Computed values

gaseous BMe2(NHtBu), name: (tert-butylamino)dimethylborane by ωB97M-V//ωB97X-D3(BJ) (remark: not checked against measurements) -> adiabatic ionization energy 8.59 eV
gaseous Co(SiCl3)(CO), name: carbonyl(trichlorosilyl)cobalt by ωB97M-V//ωB97X-D3(BJ) (remark: not checked against measurements) -> ionization energy (adiabatic, cation rearranged) 7.56 eV, adiabatic electron affinity EA_ad 2.03 eV, anion VDE 2.39 eV
gaseous CH2NHMe, name: methylaminomethyl radical by B2GP-PLYP-D3(BJ)//ωB97X-D3(BJ) -> adiabatic ionization energy 5.79 eV
gaseous ScH2, name: scandium dihydride by B2GP-PLYP-D3(BJ)//ωB97X-D3(BJ) (remark: not checked against measurements; a ground state's spin is unsure) -> adiabatic ionization energy 6.74 eV
gaseous AsH2Cl, name: chloroarsine by CCSD(T)//ωB97X-D3(BJ) (remark: not checked against measurements) -> adiabatic ionization energy 9.83 eV, adiabatic electron affinity EA_ad 0.84 eV, anion VDE 2.24 eV
gaseous TiFCl, name: chlorofluorotitanium by PBE0-D3(BJ)//ωB97X-D3(BJ) (remark: not checked against measurements; an electronic state is unsure) -> adiabatic ionization energy 7.95 eV
gaseous MoMeF4, name: tetrafluoro(methyl)molybdenum by ωB97M-V//ωB97X-D3(BJ) (remark: not checked against measurements; a ground state's spin is unsure) -> adiabatic ionization energy 9.40 eV
gaseous C5F7 (SMILES FC1=[C]C(F)(F)C(F)(F)C1(F)F) by ωB97M-V//ωB97X-D3(BJ) (remark: not checked against measurements) -> ionization energy (adiabatic, cation rearranged) 7.87 eV
gaseous CFCl2, name: dichlorofluoromethyl radical by CCSD(T)//ωB97X-D3(BJ) -> adiabatic ionization energy 8.21 eV, adiabatic electron affinity EA_ad 2.08 eV
gaseous Mo(OH)3, name: trihydroxomolybdenum by PBE0-D3(BJ)//ωB97X-D3(BJ) (remark: not checked against measurements; a ground state's spin is unsure) -> adiabatic ionization energy 7.50 eV
gaseous AsH2AsH by ωB97M-V//ωB97X-D3(BJ) (remark: not checked against measurements) -> adiabatic ionization energy 8.20 eV
gaseous SnCl3(NEt2), name: trichloro(diethylamido)tin by r2SCAN-D4//ωB97X-D3(BJ) (remark: not checked against measurements; the ion is at best metastable) -> adiabatic ionization energy 7.89 eV